{"formula": "elementary step AlH₂(N(CH₃)₃)* → AlH(N(CH₃)₃)* + H* over the Mo(110) slab", "xc": "harmonic transition-state theory on optB88-vdW//rev-vdW-DF2", "remark": "the same calculation in rev-vdW-DF2 missed its lab check on barriers; no saddle, as the path falls straight to the products; further bonds break past the saddle", "log₁₀ of the forward rate constant kf (s⁻¹) at 200 °C": 12.3, "log₁₀ of the forward rate constant kf (s⁻¹) at 300 °C": 12.4, "log₁₀ of the forward rate constant kf (s⁻¹) at 400 °C": 12.4, "log10 kb (s⁻¹ per site, unit coverages) at 300 °C": 11.0}
{"formula": "elementary step BH₂F* + * → BHF* + H* on Ru(0001)", "xc": "harmonic transition-state theory on r2SCAN+rVV10//rev-vdW-DF2", "remark": "the same calculation in rev-vdW-DF2 missed its lab check on barriers; a bond is so stretched that an adsorbate may be little more than its pieces; a reactant or product has no intact minimum", "log₁₀ of the forward rate constant kf (s⁻¹) at 200 °C": 12.3, "log₁₀ of the forward rate constant kf (s⁻¹) at 300 °C": 12.4, "log₁₀ of the forward rate constant kf (s⁻¹) at 400 °C": 12.5}